First-principles data

## phosphorus-doped oxide (PSG) with 1 P per 8 Si (Si32P4O74 cell), reaction Si-O + H2O → Si-OH + H-O of one molecule with one Si-O bond, attack on the Si of an SiO4 unit at one 1.63 Å bond chosen for a low saddle point, leaving O shared by 2 Si with a bridging angle of 126°
PBE0-D3(BJ) on r2SCAN+rVV10 geometries results
remark: the glass is a bond-switching model
calculated gamma-point energy gap of the simulation cell before exposure to the molecule: 7.93 eV
calculated Γ-point electronic gap of the cell in the initial state (molecule in place, not yet reacted): 7.67 eV
calculated Γ-point band gap of the cell at the transition state: 7.71 eV
calculated zone-center band gap of the reacted supercell: 7.93 eV

## FSG (SiOF) with 7 at.% F (modeled as Si36F8O68), reaction Si-O + NH3 → Si-NH2 + H-O of one molecule with one Si-O bond, attack on Si bonded to 4 O, cleaving one typical 1.62 Å bond to O that bridges 2 Si at 150°
r2SCAN+rVV10 results
remark: the glass is a bond-switching model
calculated gamma-point energy gap of the simulation cell before exposure to the molecule: 6.45 eV
calculated Γ-point electronic gap of the cell in the initial state (molecule in place, not yet reacted): 4.75 eV
calculated Γ-point band gap of the cell at the transition state: 5.19 eV
calculated zone-center band gap of the reacted supercell: 5.59 eV

## non-crystalline AlN, reaction Al-N + HBr → Al-Br + H-N of one molecule with one Al-N bond, local geometry of one site picked for low-energy transition and final states: 1.84 Å bond from the attacked Al (4 N ligands) to the leaving N (bound to 3 Al, angles to the bond 104° and 120°)
PBE0-D3(BJ) on r2SCAN+rVV10 geometries results
remark: a learned potential made the glass; the molecule falls apart with no barrier; the attacked bond doesn't fully break
calculated zone-center band gap of the reacted supercell: 4.34 eV

## carbon-doped oxide (SiCOH) with two CH3 for every three Si (amorphous Si27C18O45H54 model), reaction Si-CH3 + H2 → Si-H + CH4 of one molecule with one Si-CH3 bond, one representative site, d(Si–C) = 1.84 Å, attacked Si bound to 3 O + 1 C, leaving C to 3 H + 1 Si, ∠Si–C–X = 110°, 110°, 111°
PBE0-D3(BJ) on r2SCAN+rVV10 geometries results
remark: the glass is a bond-switching model
calculated gamma-point energy gap of the simulation cell before exposure to the molecule: 7.97 eV
calculated Γ-point electronic gap of the cell in the initial state (molecule in place, not yet reacted): 7.99 eV
calculated Γ-point band gap of the cell at the transition state: 6.29 eV
calculated zone-center band gap of the reacted supercell: 8.02 eV

## non-crystalline InGaZnO4, reaction Zn-O + H2O → Zn-OH + H-O of one molecule with one Zn-O bond, at one 1.99 Å bond picked for a low product, with the attacked Zn bonded to 4 O, and the leaving O to 1 Ga, 1 Zn and 1 In at angles of 100° and 116° to the bond
r2SCAN+rVV10 results
remark: a learned potential made the glass
calculated gamma-point energy gap of the simulation cell before exposure to the molecule: 1.49 eV

## B-doped silica glass with B/Si = 4/15 (simulated as Si30B8O72), reaction Si-O + H2O → Si-OH + H-O of one molecule with one Si-O bond, at one 1.63 Å bond picked for a low transition state and for a low product, with the attacked Si bonded to 4 O, and the leaving O to 1 B and 1 Si at an angle of 137° to the bond
PBE0-D3(BJ) on r2SCAN+rVV10 geometries results
remark: the glass is a bond-switching model
calculated gamma-point energy gap of the simulation cell before exposure to the molecule: 8.28 eV
calculated Γ-point electronic gap of the cell in the initial state (molecule in place, not yet reacted): 7.88 eV
calculated Γ-point band gap of the cell at the transition state: 8.14 eV
calculated zone-center band gap of the reacted supercell: 8.36 eV

## amorphous SiOCN with 11% H (modelled as Si40O40N18C10H14), reaction Si-C + H2 → Si-H + H-C of one molecule with one Si-C bond, at one 1.99 Å bond picked for a low transition state, with the attacked Si bonded to 2 O, 1 N and 1 C, and the leaving C to 4 Si at angles of 101°, 109° and 119° to the bond
PBE0-D3(BJ) on r2SCAN+rVV10 geometries results
remark: the glass is a bond-switching model
calculated gamma-point energy gap of the simulation cell before exposure to the molecule: 6.46 eV
calculated Γ-point electronic gap of the cell in the initial state (molecule in place, not yet reacted): 6.49 eV
calculated Γ-point band gap of the cell at the transition state: 5.73 eV
calculated zone-center band gap of the reacted supercell: 6.57 eV

## non-crystalline Si2N2O, reaction Si-O + NH3 → Si-NH2 + H-O of one molecule with one Si-O bond, for one 1.63 Å Si–O bond selected for low transition-state energy, attacked Si coordinated by 3 O and 1 N, leaving O by 2 Si, Si–O–Si angle 122°
PBE0-D3(BJ) on r2SCAN+rVV10 geometries results
remark: a learned potential made the glass
calculated gamma-point energy gap of the simulation cell before exposure to the molecule: 5.91 eV
calculated Γ-point electronic gap of the cell in the initial state (molecule in place, not yet reacted): 5.98 eV

## amorphous Al2O3, reaction Al-O + HCl → Al-Cl + H-O of one molecule with one Al-O bond, at one 1.76 Å bond picked for a low product, with the attacked Al bonded to 4 O, and the leaving O to 3 Al at angles of 97° and 128° to the bond
PBE0-D3(BJ) on r2SCAN+rVV10 geometries results
remark: a learned potential made the glass
calculated gamma-point energy gap of the simulation cell before exposure to the molecule: 6.23 eV

## hydrogenated amorphous silicon nitride (SiN:H) with 20% H (modelled as Si44N62H26), reaction Si-H + CH3OH → Si-OCH3 + H2 of one molecule with one Si-H bond, at one 1.47 Å bond picked as typical, with the attacked Si bonded to H at 1.47, N at 1.70, N at 1.73 and N at 1.78 Å, and the leaving H to 1 Si
r2SCAN+rVV10 results
remark: the glass is a bond-switching model
calculated gamma-point energy gap of the simulation cell before exposure to the molecule: 4.20 eV
calculated Γ-point electronic gap of the cell in the initial state (molecule in place, not yet reacted): 4.16 eV
calculated Γ-point band gap of the cell at the transition state: 4.07 eV
calculated zone-center band gap of the reacted supercell: 4.20 eV

## non-crystalline Ta3N5, reaction Ta-N + H2O → Ta-OH + H-N of one molecule with one Ta-N bond, for one 2.06 Å Ta–N bond chosen for its low-energy transition state, attacked Ta coordinated by 6 N, leaving N by 3 Ta, Ta–N–Ta angles 103° and 119° to that bond
PBE0-D3(BJ) on r2SCAN+rVV10 geometries results
remark: a learned potential made the glass; the attacked bond doesn't fully break
calculated Γ-point band gap of the cell at the transition state: 3.04 eV
calculated zone-center band gap of the reacted supercell: 3.05 eV

## non-crystalline HfSiO4, reaction Si-O + H2O → Si-OH + H-O of one molecule with one Si-O bond, attack on Si with 4 O ligands, at one bond of length 1.65 Å selected for a low TS, leaving O attached to 1 Si and 2 Hf at 102° and 127° relative to the bond
PBE0-D3(BJ) on r2SCAN+rVV10 geometries results
remark: a learned potential made the glass; the attacked bond doesn't fully break
calculated zone-center band gap of the reacted supercell: 6.79 eV

## B- and P-doped silica glass with B:P:Si = 3:2:14 (simulated as Si28B6P4O75), reaction P-O + HF → P-F + H-O of one molecule with one P-O bond, single representative site, bond length 1.56 Å, bond angle 134° at the leaving O, nearest neighbors 4 O for the attacked P and 1 P and 1 Si for the leaving O
PBE0-D3(BJ) on r2SCAN+rVV10 geometries results
remark: the glass is a bond-switching model
calculated gamma-point energy gap of the simulation cell before exposure to the molecule: 7.73 eV
calculated Γ-point electronic gap of the cell in the initial state (molecule in place, not yet reacted): 7.81 eV
calculated zone-center band gap of the reacted supercell: 7.86 eV

## hydrogenated amorphous silicon carbonitride (SiCN:H) with 39% H (modelled as Si36N22C28H54), reaction Si-CH3 + HBr → Si-Br + CH4 of one molecule with one Si-CH3 bond, at one 1.86 Å bond picked as typical, with the attacked Si bonded to 2 N and 2 C, and the leaving C to 3 H and 1 Si at angles of 110°, 111° and 112° to the bond
PBE0-D3(BJ) on r2SCAN+rVV10 geometries results
remark: the glass is a bond-switching model
calculated gamma-point energy gap of the simulation cell before exposure to the molecule: 5.39 eV
calculated Γ-point electronic gap of the cell in the initial state (molecule in place, not yet reacted): 5.40 eV
calculated Γ-point band gap of the cell at the transition state: 3.63 eV
calculated zone-center band gap of the reacted supercell: 5.46 eV

## amorphous SiC:H dielectric whose H atomic fraction is 42% (represented by Si40C44H60), reaction Si-H + H2O → Si-OH + H2 of one molecule with one Si-H bond, single 1.48 Å bond chosen as typical, d(Si–H) = 1.48 Å and d(Si–C) = 1.92, 1.93, 2.03 Å at the attacked Si, leaving H coordinated to 1 Si
PBE0-D3(BJ) on r2SCAN+rVV10 geometries results
remark: the glass is a bond-switching model
calculated gamma-point energy gap of the simulation cell before exposure to the molecule: 4.47 eV
calculated Γ-point electronic gap of the cell in the initial state (molecule in place, not yet reacted): 4.48 eV
calculated Γ-point band gap of the cell at the transition state: 4.41 eV
calculated zone-center band gap of the reacted supercell: 4.47 eV

## amorphous Hf2Si2O5N2, reaction Hf-N + NH3 → Hf-NH2 + H-N of one molecule with one Hf-N bond, at one 2.33 Å bond picked as typical, with the attacked Hf bonded to 6 O and 1 N, and the leaving N to 1 Si and 3 Hf at angles of 90°, 101° and 114° to the bond
PBE0-D3(BJ) on r2SCAN+rVV10 geometries results
remark: a learned potential made the glass
calculated gamma-point energy gap of the simulation cell before exposure to the molecule: 4.96 eV
calculated Γ-point electronic gap of the cell in the initial state (molecule in place, not yet reacted): 4.81 eV
calculated Γ-point band gap of the cell at the transition state: 5.00 eV
calculated zone-center band gap of the reacted supercell: 5.15 eV